{"formula": "Sc3Ru2Ni(110) slab", "sg": "No. 123", "case": "6.7 Å thick", "xc": "WC", "DOS within ~0.2 eV of E_F [states/eV per atom]": 0.852}
{"formula": "TiNiAg(110) slab", "sg": "No. 107", "case": "8.9 Å thick", "xc": "DFT-LDA", "DOS within ~0.2 eV of E_F [states/eV per atom]": 0.585}
{"formula": "W2Cr", "case": "(101) surface slab, thickness ≈ 12 Å, indexed as {310} in the underlying cubic cell, Mo substituted for the outermost W", "xc": "hybrid DFT (HSE06)", "DOS within ~0.2 eV of E_F [states/eV per atom]": 0.463}
{"formula": "CoPt3Ni3", "case": "(010) surface slab, ca. 7 Å thick, in the ordered crystal's own setting, outermost Pt sites occupied by Ru", "xc": "DFT (PBEsol)", "DOS within ~0.2 eV of E_F [states/eV per atom]": 1.456, "DOS spin polarization near E_F [%]": -49.52, "largest local magnetic moment (spin contribution) [μB]": 1.995}
{"formula": "Rh", "case": "(0001) film, about 13 Å thick, with Ru for the outermost Rh", "xc": "hybrid DFT (HSE06)", "DOS within ~0.2 eV of E_F [states/eV per atom]": 1.047}
{"formula": "Ca6PdBi2(10-10) slab", "sg": "No. 189", "case": "21.7 Å thick", "xc": "r²SCAN+SOC", "DOS within ~0.2 eV of E_F [states/eV per atom]": 0.593}
{"formula": "SbSe", "sg": "No. 12", "xc": "TM", "DOS within ~0.2 eV of E_F [states/eV per atom]": 0.098}
{"formula": "CaYAuAg", "sg": "F-43m", "case": "(110) surface, 7.6 Å film", "xc": "vdW-DF-C09", "remark": "doubtful", "DOS within ~0.2 eV of E_F [states/eV per atom]": 0.755}
{"formula": "Lu2Au2In(100) slab", "sg": "No. 127", "case": "11.6 Å thick", "xc": "hybrid DFT (HSE06)", "DOS within ~0.2 eV of E_F [states/eV per atom]": 0.616}
{"formula": "AuAg4(110) slab", "sg": "No. 139", "case": "8.1 Å thick", "xc": "DFT (r2SCAN)", "remark": "doubtful", "DOS within ~0.2 eV of E_F [states/eV per atom]": 0.297}
{"formula": "LaScCu4", "sg": "P6/mmm", "case": "(10-10) surface, 14.6 Å film", "xc": "DFT (r2SCAN)", "DOS within ~0.2 eV of E_F [states/eV per atom]": 0.623}
{"formula": "Al5Si(10-10) slab", "sg": "No. 189", "case": "16.9 Å thick", "xc": "DFT-LDA", "DOS within ~0.2 eV of E_F [states/eV per atom]": 0.425}
{"formula": "AuAsTe(100) slab", "sg": "No. 12", "case": "11.5 Å thick", "xc": "DFT (r2SCAN)", "DOS within ~0.2 eV of E_F [states/eV per atom]": 0.137}
{"formula": "Zr3FeAl3Si2", "sg": "P-62m", "case": "(10-10) surface, 5.7 Å film", "xc": "DFT (r2SCAN)", "DOS within ~0.2 eV of E_F [states/eV per atom]": 0.561}
{"formula": "Fe2NiGa", "sg": "I4/mmm", "xc": "LDA+SOC", "DOS within ~0.2 eV of E_F [states/eV per atom]": 0.767, "largest local magnetic moment (spin contribution) [μB]": 2.023, "largest magnitude of the atomic orbital moment μ_L [μB]": 0.052}
{"formula": "aluminium diboride(11-20) slab", "sg": "No. 191", "case": "4.5 Å thick", "xc": "DFT (r2SCAN)", "DOS within ~0.2 eV of E_F [states/eV per atom]": 0.298}